With transition-state theory on HSE06-D3(BJ)//r²SCAN+rVV10, we obtain for bis(ethylcyclopentadienyl)ruthenium adsorbed on a full inhibitor layer of acetylacetone (enol) (bound by Hacac → C5H7O2* + H*; 0.7 per nm²) on amorphous SiO2 with 4.1 OH per nm² (1.45 nm² cell) (remark: not checked against measurements; one patch of a glass that a learned potential made; the slab has a lower form; with estimated vibrations) a Arrhenius activation energy of molecular desorption (250 °C) of 1.03 eV, a log10 of the rate constant of molecular desorption in s⁻¹ (150 °C) of 5.9, a log10 of the rate constant of molecular desorption in s⁻¹ (250 °C) of 8.3 and a log10 of the rate constant of molecular desorption in s⁻¹ (350 °C) of 9.9.
With transition-state theory on HSE06-D3(BJ)//r²SCAN+rVV10, we obtain for tetrakis(dimethylamido)titanium adsorbed on a full inhibitor layer of (dimethylamino)trimethylsilane (bound by SiMe3(NMe2) + H* → SiC3H9* + C2H7N; 3.4 per nm²), less one molecule per cell, on amorphous TiO$_2$ surface with an OH density of 4.1 nm⁻² (1.46 nm² supercell) (remark: not checked against measurements; one patch of a glass that a learned potential made; with estimated vibrations) a Arrhenius activation energy of molecular desorption (250 °C) of 0.78 eV, a log10 of the rate constant of molecular desorption in s⁻¹ (150 °C) of 9.6, a log10 of the rate constant of molecular desorption in s⁻¹ (250 °C) of 11.4 and a log10 of the rate constant of molecular desorption in s⁻¹ (350 °C) of 12.5.
Calculations on MoCl5 adsorbed on a full inhibitor layer of pivalic acid (bound by tBuCOOH → C5H9O2* + ½ H2; 3.9 per nm²) on clean (100)-oriented TiN surface (1.78 nm² supercell) with transition-state theory on optB88-vdW//r²SCAN+rVV10 (remark: not checked against measurements; each molecule is taken to wait as the bound ion; the adsorbed precursor is ionized, so this holds only at about one per cell; the reference layer relaxed to a lower form; with estimated vibrations) yield a Arrhenius activation energy of molecular desorption (400 °C) of 1.32 eV, a log10 of the rate constant of molecular desorption in s⁻¹ (250 °C) of 4.1, a log10 of the rate constant of molecular desorption in s⁻¹ (400 °C) of 7.0 and a log10 of the rate constant of molecular desorption in s⁻¹ (550 °C) of 8.8.
With transition-state theory on ωB97M-V//r²SCAN+rVV10, we obtain for MoO2Cl2 adsorbed on a full inhibitor layer of ethanol (bound by EtOH + OH* → C2H5O* + H2O; 3.4 per nm²) on amorphous WO3 with 4.1 OH per nm² (a model of tungsten's native oxide) (1.46 nm² cell) (remark: not checked against measurements; one patch of a glass that a learned potential made; with estimated vibrations) a Arrhenius activation energy of molecular desorption (400 °C) of 0.78 eV, a log10 of the rate constant of molecular desorption in s⁻¹ (250 °C) of 9.7, a log10 of the rate constant of molecular desorption in s⁻¹ (400 °C) of 11.4 and a log10 of the rate constant of molecular desorption in s⁻¹ (550 °C) of 12.4.
With transition-state theory on rev-vdW-DF2//r²SCAN+rVV10, we obtain for dimethylbis(methylcyclopentadienyl)hafnium adsorbed on a full inhibitor layer of butanethiol (bound by BuSH + OH* → C4H9S* + H2O; 3.3 per nm²) on amorphous HfO$_2$ surface with an OH density of 6.7 nm⁻² (1.19 nm² supercell) (remark: not checked against measurements; one patch of a glass that a learned potential made; with estimated vibrations) a Arrhenius activation energy of molecular desorption (250 °C) of 0.61 eV, a log10 of the rate constant of molecular desorption in s⁻¹ (150 °C) of 11.0 and a log10 of the rate constant of molecular desorption in s⁻¹ (250 °C) of 12.4.
With transition-state theory on optB88-vdW//r²SCAN+rVV10, we obtain for MoCl5 adsorbed on a full inhibitor layer of thiophene (bound by thiophene → C4H4S*; 2.7 per nm²), less one molecule per cell, on W (110), bare (1.48 nm² supercell) (remark: not checked against measurements; with estimated vibrations) a Arrhenius activation energy of molecular desorption (400 °C) of 3.95 eV, a log10 of the rate constant of molecular desorption in s⁻¹ (250 °C) of -19.4, a log10 of the rate constant of molecular desorption in s⁻¹ (400 °C) of -10.9 and a log10 of the rate constant of molecular desorption in s⁻¹ (550 °C) of -5.5.
Calculations on MoO2Cl2 adsorbed on a full inhibitor layer of 3-hexyne (bound by hexyne → C6H9* + ½ H2; 3.3 per nm²), less one molecule per cell, on Mo (110), bare (1.54 nm² supercell) with transition-state theory on r²SCAN+rVV10 (remark: not checked against measurements; with estimated vibrations) yield a Arrhenius activation energy of molecular desorption (400 °C) of 4.59 eV, a log10 of the prefactor of molecular desorption in s⁻¹ (400 °C) of 18.2, a log10 of the rate constant of molecular desorption in s⁻¹ (250 °C) of -26.1, a log10 of the rate constant of molecular desorption in s⁻¹ (400 °C) of -16.2 and a log10 of the rate constant of molecular desorption in s⁻¹ (550 °C) of -10.0.
With transition-state theory on HSE06-D3(BJ)//r²SCAN+rVV10, we obtain for tricarbonyl(trimethylenemethane)ruthenium adsorbed on a full inhibitor layer of HCOOH (bound by HCOOH + NH2* → CHO2* + NH3; 4.3 per nm²), less one molecule per cell, on a-Si$_3$N$_4$ with 4.3 NH$_2$/nm² and 4.3 NH/nm² (1.16 nm² supercell) (remark: not checked against measurements; one patch of a glass that a learned potential made; the slab has a lower form; with estimated vibrations) a Arrhenius activation energy of molecular desorption (250 °C) of 0.55 eV, a log10 of the rate constant of molecular desorption in s⁻¹ (150 °C) of 11.0, a log10 of the rate constant of molecular desorption in s⁻¹ (250 °C) of 12.3 and a log10 of the rate constant of molecular desorption in s⁻¹ (350 °C) of 13.1.
With transition-state theory on r²SCAN+rVV10, we obtain for AlCl3 adsorbed on a full inhibitor layer of aniline (bound by aniline → C6H6N* + ½ H2; 1.9 per nm²), less one molecule per cell, on bare Ru(0001) (1.57 nm² cell) (remark: not checked against measurements; with estimated vibrations) a Arrhenius activation energy of molecular desorption (250 °C) of 2.77 eV, a log10 of the prefactor of molecular desorption in s⁻¹ (250 °C) of 17.1, a log10 of the rate constant of molecular desorption in s⁻¹ (150 °C) of -15.9, a log10 of the rate constant of molecular desorption in s⁻¹ (250 °C) of -9.6 and a log10 of the rate constant of molecular desorption in s⁻¹ (350 °C) of -5.3.
With transition-state theory on r²SCAN+rVV10, we obtain for MoO2Cl2 adsorbed on a full inhibitor layer of ethanol (bound by EtOH → C2H5O* + ½ H2; 4.7 per nm²) on Cu (111), bare (1.48 nm² supercell) (remark: not checked against measurements; the inhibitors move aside, over an unknown barrier; with estimated vibrations) a Arrhenius activation energy of molecular desorption (400 °C) of 1.96 eV, a log10 of the prefactor of molecular desorption in s⁻¹ (400 °C) of 17.4, a log10 of the rate constant of molecular desorption in s⁻¹ (250 °C) of -1.5, a log10 of the rate constant of molecular desorption in s⁻¹ (400 °C) of 2.8 and a log10 of the rate constant of molecular desorption in s⁻¹ (550 °C) of 5.4.
Calculations on 1,3-diisopropylimidazol-2-ylidene adsorbed on amorphous Al$_2$O$_3$ surface with an OH density of 7.2 nm⁻² (2.22 nm² supercell) with transition-state theory on HSE06-D3(BJ)//r²SCAN+rVV10 (remark: not checked against measurements; one patch of a glass that a learned potential made; the slab has a lower form) yield a Arrhenius activation energy of molecular desorption (250 °C) of 1.98 eV, a log10 of the rate constant of molecular desorption in s⁻¹ (150 °C) of -4.6, a log10 of the rate constant of molecular desorption in s⁻¹ (250 °C) of -0.1, a log10 of the rate constant of molecular desorption in s⁻¹ (350 °C) of 3.0 and a log10 of the rate constant of molecular desorption in s⁻¹ (450 °C) of 5.2.